Simulation summary

compound & symmetry & system & method & remark & magnetization M [Bohr magnetons per atom] \\
\hline
CoFe(001) slab & Imma & 15.9 Å slab & GGA-PBEsol & - & 2.20 \\
FeNiB2 & - & (010) film, about 7 Å thick (on the ordered crystal's own axes), with Pd for the outermost Fe & GGA-PBE & - & 0.11 \\
BaMn2As2 & I4/mmm & (101) surface, 3.7 Å film & GGA-PBE & not the ground state & 1.35 \\
Fe2PtNi9(0001) slab & P-3m1 & 6.2 Å slab & GGA-PBE & doubtful & 1.08 \\
FeB & - & film with its surfaces parallel to the (001) planes, approximately 7 Å thick, with Ga on the outermost B sites & GGA-PBE & - & 0.72 \\
FeCoNi & - & film with its surfaces parallel to the (010) planes, around 9 Å in thickness, indices relative to the ordered structure's axes & GGA-PBE & - & 1.67 \\
MnFeNi6 & Fm-3m & - & GGA-PBE & - & 1.22 \\
CrTiZrN3(010) slab & Imm2 & 4.4 Å slab & r²SCAN & - & 0.52 \\